Simulation summary

Zn3SiO5 (P4/nmm, no. 129) was studied in PBE, where its formation energy equals -1.8 eV/atom.